Simulation summary

r²SCAN run on Hf₄Ta₄GeSi₈As₃SeS₃ (space group P4mm, no. 99), metal: Al, role: anode finished: mean voltage with Al down to 0.05 V = 0.20 V, capacity for Al down to 0.05 V = 188 mAh/g, change of volume with Al down to 0.05 V = 36 %
r²SCAN run on Pt₂₇Cu₅ (space group I4/mmm, no. 139) finished: calculated band gap = 0.00 eV
r²SCAN run on Co5Al3 (space group Cmmm), (221) surface finished: surface energy = 2.32 J/m²
r²SCAN run on Hf₅NbC₆ (space group C2/m, no. 12) finished: magnetic moment = 0.00 μB per atom
r²SCAN run on Ba₇Ta₆O₂₁ (space group R3̄m, no. 166) finished: magnetic moment = 0.00 μB per atom
r²SCAN run on Zr₆ON₅ (space group C2/m, no. 12) finished: shear modulus = 138 GPa, Young's modulus = 349 GPa
r²SCAN run on BaLaZr3Ru2SnS (space group P4/nmm) finished: density = 6.66 g/cm³, energy above competing phases = 30 meV/atom, cohesive energy = 5.71 eV/atom, states at Fermi level = 0.30 per eV per atom
r²SCAN run on AcMgSi (space group P4/nmm, no. 129) finished: bulk modulus = 55 GPa
HSE06 run on HgAl2F6 (space group Fd-3m) finished: calculated band gap = 4.97 eV
r2SCAN+rVV10 run on ordered Rb₁.₈₇₅Li₀.₁₂₅AgTbCl₆ (space group R3m, no. 160), spin-unpolarized finished: volume = 29.6 Å³ per atom
r²SCAN run on ScTiN₂ (space group P4/nmm, no. 129) finished: density = 4.85 g/cm³, energy above competing phases = 31 meV/atom, cohesive energy = 6.61 eV/atom, states at Fermi level = 0.29 per eV per atom
r²SCAN run on Pd₃Pb₂S₂ (space group R3̄m, no. 166) finished: formation energy = -0.48 eV per atom
r²SCAN run on Cs₂KYH₆ (111) (space group Fm3̄m, no. 225) finished: surface energy = 0.29 J/m²
r²SCAN run on Hf8Cd2Al2N5 (space group R3m) finished: density = 11.37 g/cm³, energy above competing phases = 53 meV/atom, cohesive energy = 6.17 eV/atom, states at Fermi level = 0.25 per eV per atom
r²SCAN run on Cs3BaSrBiO6 (space group C2), (001) surface (remark: about 1.4 eV more on a face of like energy) finished: semilocal ionisation energy = 1.92 eV, semilocal electron affinity = -0.09 eV
PBEsol run on ScTi₂O₄ (space group Cmmm, no. 65) finished: magnetic moment = 0.00 μB per atom